Computed values

Q: What does PBEsol give for Au3Cu2In(010) surface [Cmmm] (12.9 Å thick film)?
A: The specific surface energy is 0.93 J/m2.

Task: estimate the rev-vdW-DF2 result for C4HfNbTi2(010) surface [Cm] (6.3 Å thick film).
Answer: work function φ 3.79 eV

Q: What does MACE-MPA-0 (machine-learned potential) give for Se3V2 [Cm]?
A: The lowest zone-center optical phonon frequency (negative if imaginary) is 57.54 cm⁻¹.

Task: estimate the PBEsol result for Pd substituting for Nb in AlNbO6Sr2 [Fm-3m] (1 in every 4 substituted) (remark: doubtful: the moment doesn't fit the electron count, so bands are partly filled on this k-mesh).
Answer: calculated largest eigenvalue gap in the neighborhood of the Fermi level 1.978 eV and calculated E_LUMO − E_HOMO 0.000 eV

Q: What does HSE06+BSE give for an isolated sheet of ordered Mg0.5Cd0.5I2 [P2/m] (1-layer)?
A: The E_b (lowest direct exciton) is 1.062 eV and the spectral position of the lowest-energy bright exciton is 2.737 eV.

Q: What does PBEsol give for the (110) surface of MgLaCuZn [F-43m] (4.9 Å film)?
A: The specific surface energy is 1.01 J/m2.

Task: estimate the r²SCAN+D3(BJ) result for Br2Ca2FH [P-4m2].
Answer: lattice parameter a 3.844 Å, density 3.674 g/cm3, mean nearest-neighbor separation 2.554 Å and average distance from Br to its 8 nearest neighbors 3.144 Å

Task: estimate the HSE12s result for Li substituting for Mg (next to 12 Mg) in Mg3RuSc2 [P4/mmm] (1 in every 27 substituted).
Answer: mean density of states in a window of roughly ±0.4 eV centred on E_F 0.354 states/eV per atom

Task: estimate the PBEsol result for a neutral Ga vacancy defect (site 2 of 2) in Al4As8Ga3In [C2] (periodic cell with 32 atoms).
Answer: calculated largest eigenvalue gap in the neighborhood of the Fermi level 0.631 eV and calculated E_LUMO − E_HOMO 0.000 eV

Q: What does PBEsol give for a neutral C vacancy defect (next to 6 V) in CNTiV [R3m] (periodic cell with 32 atoms)?
A: The mean density of states in a window of roughly ±0.4 eV centred on E_F is 0.444 states/eV per atom.

Q: What does PBEsol give for Pt7Sb2Sn(100) surface [I4/mmm] (7.9 Å thick film)?
A: The work function φ is 4.74 eV.

Task: estimate the r²SCAN+SOC result for a neutral Pd vacancy (11-fold site) in SrCaPd4In2 [P-6m2] (32-atom cell).
Answer: mean density of states in a window of roughly ±0.4 eV centred on E_F 0.449 states/eV per atom

Task: estimate the vdW-DF-cx result for Ir2NiSc3Sn3 [P-62m] (remark: doubtful: it includes the strain energy of another functional's geometry).
Answer: E_f -0.81 eV per atom

Q: What does HSE06 give for W substituting for Ti (site 2 of 2) in C2PSnTi4 [P-6m2] (1 in every 16 substituted)?
A: The mean density of states in a window of roughly ±0.4 eV centred on E_F is 0.267 states/eV per atom.

Q: What does r²SCAN+rVV10 give for the (11-20) surface of CuAlSe2 [R3m] (7.9 Å film)?
A: The specific surface energy is 0.41 J/m2.

Q: What does HSE06 give for AlAs3In4Sb2(010) surface [Cm] (8.7 Å thick film)?
A: The CBM depth below vacuum is 3.69 eV.